{"formula": "amorphous multicomponent oxide with In, Ga and Zn cations in a mole ratio of 1:3:2", "case": "Ga atom (bonded to 4 O at 1.83 to 1.91 Å), no defects, quench #6", "xc": "LAK on r2SCAN geometries", "remark": "such values missed their lab check; a learned potential made the glass", "gallium-71 quadrupolar coupling C_Q [MHz]": 20.3}
{"formula": "Ga-Zn-O in the amorphous phase (Ga:Zn at. ratio 2:1)", "case": "Ga atom (bonded to 4 O and 1 H; to 4 O without the defect; 1.51 Å from the defect) at an O vacancy holding one H (charge -1; as H on metal; the missing O was bonded to 3 Ga; nearest metals Ga at 1.5 Å, Ga at 2.0 Å, Zn at 2.7 Å, Ga at 2.8 Å and Zn at 3.4 Å)", "xc": "DFT-r2SCAN", "remark": "such values missed their lab check; a learned potential made the glass; metals trap two of the electrons", "gallium-71 quadrupolar coupling C_Q [MHz]": 7.2, "EFG asymmetry parameter η": 0.47}
{"formula": "In-Ga-O in the amorphous phase (In:Ga at. ratio 1:2)", "case": "Ga atom (bonded to 5 O; 3.94 Å from the defect) at an O vacancy holding one H (charge +1; as H on metal; the missing O was bonded to 2 In and 1 Ga; nearest metals Ga at 1.9 Å, In at 2.7 Å, Ga at 3.0 Å, Ga at 3.2 Å and In at 3.2 Å)", "xc": "LAK on r2SCAN geometries", "remark": "such values missed their lab check; a learned potential made the glass", "gallium-71 quadrupolar coupling C_Q [MHz]": 17.1}
{"formula": "amorphous Ga-Zn oxide (Ga:Zn = 5:1)", "case": "Ga atom (bonded to 5 O; 2.34 Å from the defect) at interstitial H (charge +1; as a hydroxyl; nearest metals Ga at 2.3 Å, Ga at 2.4 Å, Ga at 2.5 Å, Ga at 2.6 Å and Ga at 3.4 Å)", "xc": "DFT-r2SCAN", "remark": "such values missed their lab check; a learned potential made the glass; includes a lasting rearrangement of the glass", "gallium-71 quadrupolar coupling C_Q [MHz]": -14.0, "EFG asymmetry parameter η": 0.30}
{"formula": "amorphous multicomponent oxide with In, Ga and Zn cations in a mole ratio of 1:2:1", "case": "Ga atom (bonded to 5 O; 3.86 Å from the defect) at an O vacancy (charge +2; the missing O was bonded to 1 In and 2 Zn; nearest metals Zn at 2.0 Å, In at 2.0 Å, Zn at 2.1 Å, Ga at 3.5 Å and In at 3.7 Å)", "xc": "DFT-r2SCAN", "remark": "such values missed their lab check; a learned potential made the glass; includes a lasting rearrangement of the glass", "gallium-71 quadrupolar coupling C_Q [MHz]": 19.9, "EFG asymmetry parameter η": 0.16}
{"formula": "amorphous In-Ga-Zn oxide (In:Ga:Zn = 3:1:1)", "case": "Ga atom (bonded to 4 O at 1.81 to 1.89 Å), defect-free, quenched sample 5", "xc": "LAK on r2SCAN geometries", "remark": "such values missed their lab check; a learned potential made the glass; the sign means little, as η is near 1", "gallium-71 quadrupolar coupling C_Q [MHz]": 14.0}
{"formula": "amorphous In-Ga-Zn oxide (In:Ga:Zn = 2:1:2)", "case": "Ga atom (bonded to 4 O; 2.64 Å from the defect) at interstitial H (charge -1; as a hydroxyl; nearest metals Ga at 2.3 Å, Ga at 2.5 Å, Ga at 2.6 Å, Zn at 2.6 Å and In at 2.6 Å)", "xc": "HSE06 on r2SCAN geometries", "remark": "such values missed their lab check; a learned potential made the glass; metals trap two of the electrons, and in HSE06 such forms are almost never as stable as charge +1; includes a lasting rearrangement of the glass", "gallium-71 quadrupolar coupling C_Q [MHz]": 19.5}
{"formula": "amorphous multicomponent oxide with In, Ga and Zn cations in a mole ratio of 1:4:1", "case": "Ga atom (with a share of the trapped electrons; neighbours O at 1.92 and 2.04 Å; nearest metal Zn at 2.68 Å; 2.22 Å from the defect) at an O vacancy holding one H (charge -1; as H on metal; the missing O was bonded to 1 In, 2 Ga and 1 Zn; nearest metals Zn at 2.1 Å, In at 2.2 Å, Ga at 2.2 Å, Ga at 2.8 Å and Zn at 3.1 Å)", "xc": "HSE06 on r2SCAN geometries", "remark": "such values missed their lab check; a learned potential made the glass; it may ionize in a larger cell; metals trap two of the electrons, and in HSE06 such forms are almost never as stable as charge +1; the sign means little, as η is near 1", "gallium-71 quadrupolar coupling C_Q [MHz]": 33.8, "EFG asymmetry parameter η": 0.96}
{"formula": "Ga-Zn-O in the amorphous phase (Ga:Zn at. ratio 1:1)", "case": "Ga atom (bonded to 4 O at 1.83 to 1.90 Å), no defects, quench #7", "xc": "LAK on r2SCAN geometries", "remark": "such values missed their lab check; a learned potential made the glass; the sign means little, as η is near 1", "gallium-71 quadrupolar coupling C_Q [MHz]": 13.3}
{"formula": "amorphous InGaZnO4 cooled from the melt at 3 K/ps", "case": "Ga atom (bonded to 4 O at 1.83 to 1.89 Å), no defects, quench #6", "xc": "r2SCAN with semicore states", "remark": "such values missed their lab check; a learned potential made the glass", "gallium-71 quadrupolar coupling C_Q [MHz]": 14.3}
{"formula": "amorphous multicomponent oxide with In, Ga and Zn cations in a mole ratio of 5:1:3", "case": "Ga atom (bonded to 5 O; to 4 O without the defect; 2.76 Å from the defect) at interstitial H (charge -1; as a hydroxyl; nearest metals Zn at 2.3 Å, In at 2.6 Å, Ga at 2.8 Å, In at 2.9 Å and Zn at 3.0 Å)", "xc": "HSE06 on r2SCAN geometries", "remark": "such values missed their lab check; a learned potential made the glass; it may ionize in a larger cell; metals trap two of the electrons, and in HSE06 such forms are almost never as stable as charge +1", "gallium-71 quadrupolar coupling C_Q [MHz]": 9.9}
{"formula": "amorphous multicomponent oxide with In, Ga and Zn cations in a mole ratio of 2:3:1", "case": "Ga atom (bonded to 4 O; 3.33 Å from the defect) at interstitial H (charge -1; as a hydroxyl; nearest metals Ga at 2.4 Å, Zn at 2.6 Å, In at 2.8 Å, Ga at 3.0 Å and Ga at 3.1 Å)", "xc": "DFT-r2SCAN", "remark": "such values missed their lab check; a learned potential made the glass; metals trap two of the electrons, and in HSE06 such forms are almost never as stable as charge +1; includes a lasting rearrangement of the glass", "gallium-71 quadrupolar coupling C_Q [MHz]": 22.8, "EFG asymmetry parameter η": 0.59}
{"formula": "In-Ga-O in the amorphous phase (In:Ga at. ratio 1:5)", "case": "Ga atom (bonded to 4 O at 1.82 to 1.91 Å), no defects, quench #5", "xc": "r2SCAN with semicore states", "remark": "such values missed their lab check; a learned potential made the glass", "gallium-71 quadrupolar coupling C_Q [MHz]": 17.7}
{"formula": "In-Ga-O in the amorphous phase (In:Ga at. ratio 2:1)", "case": "Ga atom (bonded to 5 O; 3.70 Å from the defect) at interstitial H (charge -1; as a hydroxyl; nearest metals In at 2.1 Å, In at 2.4 Å, In at 2.4 Å, In at 2.7 Å and In at 2.8 Å)", "xc": "LAK on r2SCAN geometries", "remark": "such values missed their lab check; a learned potential made the glass; the structure isn't a minimum in HSE06; it may ionize in a larger cell; metals trap two of the electrons, and in HSE06 such forms are almost never as stable as charge +1", "gallium-71 quadrupolar coupling C_Q [MHz]": -26.9}
{"formula": "Ga-Zn-O in the amorphous phase (Ga:Zn at. ratio 1:5)", "case": "Ga atom (bonded to 4 O; 2.86 Å from the defect) at an O vacancy holding one H (charge -1; as H on metal; the missing O was bonded to 2 Ga and 1 Zn; nearest metals Ga at 1.6 Å, Zn at 2.0 Å, Ga at 2.9 Å, Zn at 3.0 Å and Zn at 3.3 Å)", "xc": "LAK on r2SCAN geometries", "remark": "such values missed their lab check; a learned potential made the glass; metals trap two of the electrons, and in HSE06 such forms are almost never as stable as charge +1; the sign means little, as η is near 1", "gallium-71 quadrupolar coupling C_Q [MHz]": -23.5}
{"formula": "Ga-Zn-O in the amorphous phase (Ga:Zn at. ratio 1:2)", "case": "Ga atom (bonded to 4 O; 2.51 Å from the defect) at interstitial H (charge -1; as a hydroxyl; nearest metals Ga at 2.3 Å, Ga at 2.5 Å, Ga at 2.5 Å, Zn at 3.0 Å and Zn at 3.5 Å)", "xc": "HSE06 on r2SCAN geometries", "remark": "such values missed their lab check; a learned potential made the glass; metals trap two of the electrons, and in HSE06 such forms are almost never as stable as charge +1", "gallium-71 quadrupolar coupling C_Q [MHz]": 11.7}